{"formula": "InHgBi2Sb2", "sg": "Pm", "xc": "PET-OMat-S (machine-learned potential)", "bulk modulus [GPa]": 25}
{"formula": "ordered Ga0.5Al0.5Te", "sg": "P-6m2", "xc": "PET-OMAD-S+D3(BJ) (machine-learned potential)", "bulk modulus [GPa]": 36}
{"formula": "Cs2PbI4", "sg": "C2/m", "xc": "PBEsol", "bulk modulus [GPa]": 14}
{"formula": "TaRu5", "sg": "Cmmm", "xc": "HSE06", "bulk modulus [GPa]": 317}
{"formula": "Pb2SSe", "sg": "C2/m", "xc": "PET-OMAD-S (machine-learned potential)", "bulk modulus [GPa]": 50}
{"formula": "half-Heusler MgCuSb", "xc": "r²SCAN", "bulk modulus [GPa]": 75}
{"formula": "CsKSe", "sg": "P42/mmc", "xc": "MACE-MPA-0 (machine-learned potential)", "bulk modulus [GPa]": 19}
{"formula": "HfCo2B2", "sg": "I4/mmm", "xc": "PBEsol", "bulk modulus [GPa]": 267}
{"formula": "BaNa2Mg", "sg": "Fm-3m", "xc": "PET-OMat-S (machine-learned potential)", "bulk modulus [GPa]": 14}
{"formula": "Ba2NaAuO4", "sg": "P4/mmm", "xc": "CAM-B3LYP", "bulk modulus [GPa]": 84}
{"formula": "SrSbAsO6", "sg": "P312", "xc": "SevenNet-0 (machine-learned potential)", "bulk modulus [GPa]": 98}
{"formula": "ordered Sn0.3Si0.7", "sg": "Imm2", "xc": "PET-MAD-S 1.6 (machine-learned potential)", "bulk modulus [GPa]": 69}
{"formula": "SrAu2Ga", "sg": "R-3m", "xc": "vdW-DF2", "remark": "doubtful: it relaxed to a cell whose proportions differ from the given one's by over 8%", "bulk modulus [GPa]": 41}
{"formula": "ordered CdSn0.5Si0.5As0.5Sb1.5", "sg": "P1", "xc": "PBEsol", "bulk modulus [GPa]": 49}
{"formula": "Mg2LaAg", "sg": "F-43m", "xc": "PBEsol", "bulk modulus [GPa]": 51}
{"formula": "HfRu2Si", "sg": "Fm-3m", "xc": "PBEsol", "bulk modulus [GPa]": 251}
{"formula": "Cu2SnSSe2", "sg": "Cmc21", "xc": "PBEsol", "bulk modulus [GPa]": 68}
{"formula": "W3VCN", "sg": "Imm2", "xc": "MACE-MPA-0 (machine-learned potential)", "bulk modulus [GPa]": 290}
{"formula": "Sc2CuGa3", "sg": "P3m1", "xc": "PBEsol", "bulk modulus [GPa]": 96}
{"formula": "BaScAgTeSe2", "sg": "Cmc21", "xc": "PBEsol", "bulk modulus [GPa]": 48}
{"formula": "RhPtZnCd", "sg": "Pmmm", "xc": "PBEsol", "bulk modulus [GPa]": 180}
{"formula": "Ge5C3", "sg": "I-42m", "xc": "GFN1-xTB (tight binding)", "bulk modulus [GPa]": 122}
{"formula": "Nb5VAl2", "sg": "I4/mmm", "xc": "PET-OMat-S (machine-learned potential)", "bulk modulus [GPa]": 150}
{"formula": "ZrIrNiSi2", "sg": "I-4m2", "xc": "HSE06", "bulk modulus [GPa]": 211}
{"formula": "LuBiV2O8", "sg": "I-4m2", "xc": "r²SCAN", "bulk modulus [GPa]": 137}
{"formula": "CsZnCdBO3Cl2", "sg": "R3", "xc": "PBEsol", "bulk modulus [GPa]": 30}
{"formula": "LiScTe2", "sg": "P3m1", "xc": "PBEsol", "bulk modulus [GPa]": 34}
{"formula": "Ca4MgSe5", "sg": "R-3m", "xc": "PET-OMAD-S (machine-learned potential)", "bulk modulus [GPa]": 52}
{"formula": "TiTa2Nb5", "sg": "I4/mmm", "xc": "PET-OMat-S (machine-learned potential)", "bulk modulus [GPa]": 164}
{"formula": "Y2CoCuC", "sg": "P4/mmm", "xc": "PET-OMat-S (machine-learned potential)", "bulk modulus [GPa]": 109}
{"formula": "Fe2CoPt2Ni", "sg": "P4mm", "xc": "EAM (force field)", "bulk modulus [GPa]": 187}
{"formula": "Y2Sc2O", "sg": "P4/mmm", "xc": "PBEsol", "bulk modulus [GPa]": 74}